Simulation summary

| formula | system | method | remark | desorption energy of the volatile etch product [eV] |
|---|---|---|---|---|
| GaF3(01-12) with one added GaF3 unit | reaction Ga(C2H5)* + 2 F* → GaF2(C2H5)(g) at the added Ga atom (originally bonded to 6 F), 2.01 nm² cell | ωB97M-V//r2SCAN+rVV10 | not checked against measurements | 2.88 |